1. pristine p(2×2)-reconstructed Ge(100) with buckled dimers, Cl atom (bonded to Ge of the surface) of the adsorbed product of the step MoO2Cl2 → MoO2Cl* + Cl*, coverage 0.78 × 10¹⁴ cm⁻²: r²SCAN+rVV10 (remark: the product may have lower forms) distance from adsorbate Cl to the bonded surface Ge atom 2.19 Å, height h above the top non-H atom of the adsorbate-free slab 1.6 Å
2. Si0.5Ge0.5(100)-(2×1), with one Cl on each dimer atom, surface Cl atom (bonded to Ge; 0.1 Å below the surface's top heavy atom; one of 4 alike): r²SCAN+rVV10 (remark: one random arrangement of the alloy) bond length d(Cl-Ge) 2.16 Å